{"formula": "Li4Zn2GaAl", "sg": "P-4m2", "xc": "r²SCAN", "modulus of elasticity in shear [GPa]": 42, "Young's modulus [GPa]": 98}
{"formula": "cubic ThRu3C (thorium ruthenium carbide)", "sg": "Pm-3m, no. 221", "xc": "r²SCAN+rVV10", "modulus of elasticity in shear [GPa]": 115, "Young's modulus [GPa]": 299}
{"formula": "rhombohedral Y-Cd-Ga compound Y2Cd14Ga3", "sg": "R-3m, no. 166", "xc": "GGA-PBEsol", "modulus of elasticity in shear [GPa]": 20, "Young's modulus [GPa]": 53}
{"formula": "orthorhombic TlSbO2", "sg": "Pbcm, no. 57", "xc": "GGA-PBEsol", "modulus of elasticity in shear [GPa]": 14, "Young's modulus [GPa]": 34}
{"formula": "tetragonal PdPtS2 (palladium platinum sulfide)", "sg": "P4_2/m, no. 84", "xc": "r²SCAN", "modulus of elasticity in shear [GPa]": 45, "Young's modulus [GPa]": 121}
{"formula": "orthorhombic Fe3OF5", "sg": "Cmmm, no. 65", "xc": "r²SCAN+U", "modulus of elasticity in shear [GPa]": 43, "Young's modulus [GPa]": 115}
{"formula": "monoclinic Hf2TiN2 (hafnium titanium nitride)", "sg": "C2/m, no. 12", "xc": "r²SCAN", "modulus of elasticity in shear [GPa]": 133, "Young's modulus [GPa]": 331}
{"formula": "monoclinic Mo2SiSe2S4", "sg": "P2_1/m, no. 11", "xc": "r²SCAN+rVV10", "modulus of elasticity in shear [GPa]": 35, "Young's modulus [GPa]": 85}
{"formula": "Rb2In2TeS3", "sg": "Fmm2", "xc": "r²SCAN+rVV10", "modulus of elasticity in shear [GPa]": 15, "Young's modulus [GPa]": 37}
{"formula": "hexagonal NiGe (nickel germanide)", "sg": "P-62m, no. 189", "xc": "r²SCAN", "modulus of elasticity in shear [GPa]": 61, "Young's modulus [GPa]": 161}
{"formula": "monoclinic LiAlGe2Si5As2", "sg": "C2/m, no. 12", "xc": "r²SCAN", "modulus of elasticity in shear [GPa]": 36, "Young's modulus [GPa]": 90}
{"formula": "monoclinic Sr2V3O9 (strontium vanadium oxide)", "sg": "Cc, no. 9", "xc": "r²SCAN+U", "modulus of elasticity in shear [GPa]": 40, "Young's modulus [GPa]": 104}